tetragonal GeO2, Pd substitutional on Ge (PdGe), charge -1, spin 1/2, about C2h symmetry, nucleus: O with 3 Ge at 1.84 to 1.90 Å, 4.4 Å from the atom with the most spin, mean of 2 alike | HSE06 hybrid DFT | isotropic ¹⁷O hyperfine constant A_iso: -19.1 MHz | electron–nuclear dipolar coupling constant T for ¹⁷O (A∥ = A_iso + 2T): -1.89 MHz | ¹⁷O NQCC: 7.57 MHz | quadrupole asymmetry parameter: 0.07 | site spin magnetisation (Voronoi-cell integration): 0.012 electrons | integrated s spin density inside the atomic PAW sphere: 0.002 electrons
hexagonal GaN, Ca-Ca pair (CaGa–CaGa), charge -1, spin 1/2, about Cs symmetry, nucleus: Ga with 4 N at 1.91 to 1.94 Å, 1.91 Å from the atom with the most spin, mean of 2 alike | r2SCAN on HSE06 geometries (remark: the isotropic part lacks core polarization; in a test radical the isotropic part was over 25% off the all-electron value) | A_iso(⁶⁹Ga): -97.9 MHz | anisotropic part (A∥ − a_iso)/2 of the ⁶⁹Ga hyperfine interaction: -1.96 MHz
Ir (space group Fm-3m), cleavage through a sheet of Bi on Ir sites in the (111) plane, 3.91 Bi per nm² or 1 per 4 primitive cells of the plane, neutral cell, cut between atomic planes 2.22 Å apart | r2SCAN+rVV10 on r2SCAN geometries (remark: not checked against measurements) | relaxed work of separation W_sep (both surfaces combined): 3.63 J/m2
ordered AlSb0.125As0.875 (space group F-43m, no. 216), interstitial Au (Au_{i}), ordered alloy | HSE06 hybrid DFT (remark: a lower state may be missing; spin-orbit coupling matters here, and is left out; less sure for a partly filled d or f shell; this method missed its lab check) | E(+1/−1) - E_VBM: 1.32 eV | E_CBM - E(+1/−1): 0.35 eV
uncovered Co(0001) surface, reaction WF5* → WF4* + F* (further dissociation; following WF6 → WF5* + F*; the grafted W is bonded to five Co of the surface), 0.84 nm² supercell | r2SCAN+rVV10 | R(W-F) in the transition-state geometry, bond broken: 2.53 Å | minimum possible magnitude of the imaginary frequency at the saddle point: 121 cm⁻¹
a C dangling bond (backed by three Si) with B in place of the C near the interface of Al2O3 on 4H-SiC(0001), 1.1 Å into the 4H-SiC from interface 2, the C face, (000-1), of 4H-SiC against Al2O3 | HSE06 hybrid DFT (remark: one site in one model; shallow levels aren't counted) | favored charge state with the Fermi energy at the 4H-SiC VBM: 1 e | thermodynamically stable charge state with the Fermi level at the 4H-SiC CBM: -2 e
amorphous Ga-Zn oxide (Ga:Zn = 1:5), Zn atom (bonded to 4 O; 3.70 Å from the defect) at an O vacancy with one H 2.3 Å away (charge -1; as H on metal; the missing O was bonded to 1 Ga and 3 Zn; the metals nearest to the vacant site are Zn at 1.3 Å, Ga at 1.5 Å, Zn at 2.0 Å, Zn at 2.4 Å and Zn at 3.5 Å) | HSE06 on r2SCAN geometries (remark: such values missed their lab check; a learned potential made the glass; metals trap two of the electrons, and in HSE06 such forms are almost never as stable as charge +1) | QCC C_Q for Zn-67: 22.4 MHz
3C-SiC (space group F-43m), interstitial Ni, charge +1, 1 unpaired electron, no free-carrier scattering, 1e20 defects/cm³ | PBEsol (partly with r2SCAN force constants) + T-matrix and Boltzmann transport (remark: the same calculation in r2SCAN missed its lab check on dopants that give free carriers; the defect's scattering is probably a little low; leaves out scattering by the defect's spin or reorientation; may not be converged in the phonon mesh; sensitive to a small gap between the defect's levels) | lattice thermal conductivity suppression (1 − κL/κL,0) at 300 K: 61 % | defect-induced thermal resistivity at 300 K: 3.2 m K/kW
surface-fluorinated monoclinic ZrO2(-111) (F coverage: 18.0 atoms/nm²), reaction Zr(OCH3)4* → Zr vacancy + Zr(OCH3)4(g) at a top Zr atom (originally bonded to 6 F; already out on the surface, 6.4 Å from its lattice site), rebuilt surface, 1.33 nm² simulation cell | RPBE//r2SCAN+rVV10 (remark: not checked against measurements; includes a rearrangement of the surface; the surface has many rebuilt forms, and lower ones may exist; the surface is metastable, as it has a lower form) | ΔE_des of the etch product: 0.21 eV
amorphous In-Zn-O with In:Zn = 1:1, In atom (bonded to 5 O; 3.88 Å from the defect) at an O vacancy holding one H (charge +1; as H on metal; the missing O was bonded to 2 In and 2 Zn; nearest metals Zn at 1.9 Å, In at 2.1 Å, Zn at 2.6 Å, In at 3.0 Å and In at 3.6 Å) | r2SCAN meta-GGA (remark: not checked against measurements; a learned potential made the glass; without the cell's charged background, about 0.2 eV higher per unit of positive charge; with the core hole its sign may differ) | initial-state In 1s core-level shift (CLS) from the mean In binding energy in the defect-free film: -0.20 eV | change in the atom's initial-state In 1s binding energy on introducing the defect: -0.03 eV
aqueous conversion of [In(C3H4N2)2(OH)(H2O)3]²⁺ (octahedral, singlet, ligand bound by 2 ring N, protonated at ring N ×2) to [In(C3H4N2)2(OH)(H2O)4]²⁺ (pentagonal bipyramidal, singlet, ligand bound by 2 ring N, protonated at ring N ×2), balanced by liquid water; ligand, in any protonation state: pyrazole | ωB97M-V/SMD//B3LYP-D4 with 12 explicit outer waters and a learned potential's vibrations (remark: not checked against measurements; unsure by about 10 kJ/mol) | change in standard Gibbs free energy at 25 °C: 24.0 kJ/mol
gas-phase dissociation SnH(OMe)3 → SnH(OMe)2 + OCH3 | CCSD(T)//ωB97X-D3(BJ) (remark: not checked against measurements) | energy required to break the bond at T = 0 K: 3.42 eV
zinc-blende AlAs (space group F-43m, no. 216), O-C pair (OAs–CAs), charge 0, Cs symmetry, local vibrational mode: the 7th highest of 12 found about its light atoms, in a phonon gap | r2SCAN meta-GGA (remark: its lab check passed, but had no case like this; further local modes may be missing) | harmonic frequency: 267 cm⁻¹
bare Cu(111), reaction N2H4 → NH2* + NH2* (dissociative adsorption), 0.88 nm² cell | rev-vdW-DF2//r2SCAN+rVV10 (remark: r2SCAN+rVV10 missed its lab check on barriers) | activation energy from the adsorbed state: 0.82 eV | relative energy of the transition state (zero = separated reactants): 0.07 eV | barrier for the reverse reaction: 1.70 eV | Ea,overall (largest energy increase from any state to a later one): 0.82 eV
single Ni adatom on monolayer MoSe2 | HSE06//r2SCAN+rVV10 (remark: the same calculation in r2SCAN+rVV10 missed its lab check on barriers) | surface migration energy by the hopping mechanism, easiest direction: 0.889 eV
anatase TiO2, Cr substitutional on Ti (CrTi), charge -1, spin 3/2, about D2d symmetry, nucleus: Ti with 6 O at 1.90 to 2.01 Å, 3.01 Å from the atom with the most spin, mean of 4 alike | PBEsol on HSE06 geometries (remark: hardly checked against measurements for such a metal) | isotropic HFCC of titanium-47: -1.18 MHz | axial component of the ⁴⁷Ti hyperfine tensor, (A∥ − a_iso)/2: -0.16 MHz
P42/mnm phase of SnO2 containing 1.7×10²¹ selenium atoms per cm³ in place of 3.12% of its oxygen atoms, periodic array of neutral dopants, undoped r2SCAN lattice, site symmetry m, no SOC | r2SCAN meta-GGA (remark: not checked against measurements; another form is close in energy, and other methods may prefer it) | ΔE_VBM (doped minus undoped, host cores aligned): -0.146 eV | valence-band-edge spectral weight after doping: 78 % | selenium character of the valence band edge: 2.3 % | doping-induced conduction band edge shift (aligned at the host cores): 0.185 eV | unfolded spectral weight of the conduction band minimum: 93 % | Se share of the CB edge: 3.7 %
W (space group Im-3m, no. 229), solute element Mn at the (110)-oriented free surface, Mn terrace adatom, non-reconstructed (5 4 -1) slab, steps ∥ [1-11], 11.6 Å terraces, 8.2 Å of step per adatom | DFT (PBEsol) | μ(Mn): 3.3 μ_B
monoclinic ZrO2 (space group P21/c, no. 14), interstitial C (C_{i}), total magnetization (μB): 1 for q = -3, 0 for q = -4, metastable minimum for q = -3 | DD-r2SCAN (remark: one charge is never the lowest (negative U); the same atoms are lower as another defect; the host also self-traps holes; such values missed their lab check) | full width at half maximum of the emission band at 0 K for hole capture at charge -4: 0.44 eV
amorphous In-Ga-Zn oxide (In:Ga:Zn = 3:2:1), Ga atom (bonded to 5 O; to 4 O without the defect; 3.20 Å from the defect) at an O vacancy (charge +2; the missing O was bonded to 2 In, 1 Ga and 1 Zn; nearest metals In at 2.5 Å, Zn at 2.5 Å, In at 2.6 Å, Ga at 3.1 Å and Ga at 3.1 Å) | HSE06 on r2SCAN geometries (remark: such values missed their lab check; a learned potential made the glass) | ⁷¹Ga NMR quadrupolar coupling parameter C_Q: -19.3 MHz
monoclinic (P21/c) ZrO2 with Al on 12.5% of the cation sites and compensating vacancies on 3.12% of the O sites, with the dopants clustered on neighbouring sites, stress-free, Zr28Al4O62 cell | r2SCAN+rVV10 (remark: not checked against measurements) | K_VRH: 191 GPa | modulus of rigidity (Hill average): 81 GPa
IrAl (space group Pm-3m, no. 221), freestanding 5.08-nm-thick (110)-oriented thin film, 24 atomic layers thick, [1-10] transport direction, T = 300 K | PBEsol on rescaled r2SCAN geometries (remark: not checked against measurements) | width-normalized ballistic conductance: 17.5 G₀/nm | Sharvin conductance per unit cross section GSh/A: 0.267 ×10¹⁵ S/m² | Sharvin conductance per unit area relative to the bulk value: 0.832 | σ/σ_bulk (same constant τ): 0.641
the gas-phase ligand exchange MoHCl3 + SiH4 → MoH2Cl2 + SiH3Cl | transition-state theory with Eckart tunneling on PW6B95-D3(BJ)//ωB97X-D3(BJ) (remark: not checked against measurements) | log₁₀[k∞(100 °C)/(cm³ molec⁻¹ s⁻¹)]: -25.3 | log₁₀[k∞(200 °C)/(cm³ molec⁻¹ s⁻¹)]: -22.7 | log₁₀[k∞(300 °C)/(cm³ molec⁻¹ s⁻¹)]: -21.0 | log₁₀[k∞(400 °C)/(cm³ molec⁻¹ s⁻¹)]: -19.7
Ge(111) surface with each topmost Ge atom bonded to one H atom, etch step (*Ge)GeBr3 + HF(g) + H2O(g) → *GeH + GeBr3F(g) + H2O(g) (HF breaking the last Ge-Ge back bond, with H2O as the proton's relay), cell area 1.25 nm² | r2SCAN+rVV10 | ΔZPE‡ (relative to the adsorbed state): -0.13 eV | zero-point vibrational energy (ZPVE) contribution to the transition state energy relative to isolated reactants: 0.03 eV | vibrational zero-point term in the energy of co-adsorption of both unreacted molecules: 0.16 eV | ΔE_ZPE (separated reactants → separated products): 0.00 eV